crystal & symmetry & method & formation energy per atom [eV/atom] \\
\hline
Cs2Tl4SbF9 & P1 & r²SCAN+rVV10 & -2.35 \\
Ra2PdUO6 & I4/m & r²SCAN+rVV10 & -2.77 \\
KTiVO5 & P21/c & r²SCAN+rVV10 & -2.83 \\
CsAuI2Br & I4/mmm & r²SCAN+rVV10 & -0.89 \\
Rb2Mn3S4 & Ibam & r²SCAN+rVV10 & -1.31 \\
GdPd7Be & F-43m & DFT-r2SCAN & -0.49 \\
AgSH & Ama2 & DFT-r2SCAN & -0.14 \\
Rb2Na3InS4 & P42/mcm & DFT-PBE & -1.04 \\
FeIrGe & F-43m & DFT-r2SCAN & -0.21 \\
Ni6Cd2B & Fm-3m & DFT-PBE & -0.08 \\
MgTa2B6 & P6/mmm & DFT-PBE & -0.57 \\
LaPd3S4 & Pm-3n & DFT-r2SCAN & -1.12 \\
LuIr2Ge & I41/amd & DFT-PBE & -0.70 \\
VCoSbAs & P3m1 & DFT-r2SCAN & -0.25 \\
Zn2Ru5Se10S2 & Pmn21 & DFT-r2SCAN & -0.59 \\
YHg & Pm-3m & DFT-r2SCAN & -0.59 \\
TbNiGe3 & Cmmm & DFT-r2SCAN & -0.62 \\
Cs2NaTlW2O8 & P-3m1 & DFT-HSE06 & -2.01 \\
CaNi3B2 & P6222 & DFT-PBE & -0.35 \\
KBiHf2O6 & P21/m & DFT-PBE & -2.60 \\
NdZn3 & Pnma & DFT-r2SCAN & -0.38 \\
SrSiF6 & P42/mcm & DFT-r2SCAN & -3.78 \\
Hf2OsPtSb2 & I-42d & rev-vdW-DF2 & -0.70 \\
NiMnF6 & R-3 & r²SCAN+U & -2.46 \\
Fr2TiF6 & P63mc & DFT-HSE06 & -3.38 \\
TlMnCl3 & Pnma & r²SCAN+U & -1.48 \\
Ra2HgWO6 & R-3 & r²SCANh & -2.33 \\
half-Heusler LiMgSb & - & DFT-r2SCAN & -0.70 \\
Gd3Ga5O12 & Ia-3d & DFT-r2SCAN & -2.77 \\
Th3CuSb6 & P4/nmm & DFT-r2SCAN & -0.82 \\
BaMnSi & P4/nmm & DFT-r2SCAN & -0.42 \\
Ti3Sn & Pm-3n & DFT-r2SCAN & -0.34 \\